SnHf2Se6 (P-31m, no. 162) by HSE06+D3(BJ) → theoretical minimum direct energy gap 1.024 eV
SrS3 (Aea2), +2.4% biaxial strain in the (001) plane, other dimensions held by PBEsol → theoretical minimum direct energy gap 0.891 eV
Ta2MgS4 (Imm2, no. 44), at 8 GPa by v2-sregTM → theoretical minimum direct energy gap 0.511 eV
CsPbBr3 (Cmcm), +2% uniaxial strain along [100], other dimensions held by N12 → theoretical minimum direct energy gap 2.905 eV
alpha-GeTe (R3m, no. 160), +3% [1-100]/[11-20] shear strain by HSE06 → theoretical minimum direct energy gap 1.005 eV, E_strained − E_unstrained 2.995 meV/atom, shear component of the stress tensor 1.159 GPa
HgSnSe (R3m) by HSE06 → theoretical minimum direct energy gap 1.603 eV
Y2CsH7 (Cmmm, no. 65) by HSE06 → theoretical minimum direct energy gap 3.502 eV
C6H8N3S5Re (P-1, no. 2) by HSE06+D3(BJ) → theoretical minimum direct energy gap 2.237 eV, VRH shear modulus G 5.01 GPa, Young's modulus E in the Hill approximation 13.35 GPa, νH 0.333
C6H14N4O6 (P21/c, no. 14), +1.5% equibiaxial strain in (100) by HSE06+D3 → theoretical minimum direct energy gap 4.774 eV, E_strained − E_unstrained 0.175 meV/atom, direction-averaged in-plane stress σip (positive for tension) 0.302 GPa
Zn5SnSe2Te4 (P3m1, no. 156) by MVS → theoretical minimum direct energy gap 1.098 eV
ordered Hg0.25Zn0.75S (P3m1, no. 156), +2% equibiaxial strain in (0001) by MN12-SX → theoretical minimum direct energy gap 1.777 eV, direction-averaged hole mass mh (harmonic mean) 0.499 m_e
BiBa2O3F (P4/nmm, no. 129) by BLYP+D3 → theoretical minimum direct energy gap 1.362 eV
In4BP5 (R3m, no. 160) by r²SCAN (remark: doubtful: the gap is so narrow that the bands may be crossed or inverted) → theoretical minimum direct energy gap 0.038 eV
C10H6Cl2N2S2 (P-1, no. 2) by HSE06+D3 → theoretical minimum direct energy gap 3.491 eV
BF2 (P21/c, no. 14), at 2 GPa by r2SCAN+D3(BJ) → theoretical minimum direct energy gap 5.672 eV
C3H3FN2O3 (P21/m, no. 11) by r2SCAN+D4 → theoretical minimum direct energy gap 3.737 eV
Lu2Se3 (R-3, no. 148) by HSE06 → theoretical minimum direct energy gap 3.126 eV
cubic K2GeF6 by HSE06 → theoretical minimum direct energy gap 8.769 eV
AgSbS16F6 (C2/c) by HSE06+D3(BJ) → theoretical minimum direct energy gap 3.807 eV
C2H9N4O4As (Cc, no. 9), at 0.5 GPa by TM → theoretical minimum direct energy gap 5.031 eV
rhombohedral BiAgSe2, at 3 GPa by M11 → theoretical minimum direct energy gap 5.434 eV, median of the energy distribution of optical transitions 7.064 eV
Ge2Te5 (C2/m, no. 12) by HSE06 → theoretical minimum direct energy gap 0.711 eV
MgCu2SiS4 (Pmn21), -0.75% biaxial strain in the (100) plane by PBEsol → theoretical minimum direct energy gap 1.792 eV; vs experiment: unstrained MgCu2SiS4 (orthorhombic, Pmn21): band gap 3.2 eV
Hg4CdZnS2Se4 (Cm, no. 8) by HSE06 → theoretical minimum direct energy gap 0.698 eV